DFT results

[rev-vdW-DF2] CdCl2-type CoCl2 (R-3m), sheet, 3 layers: electron affinity = 6.28 eV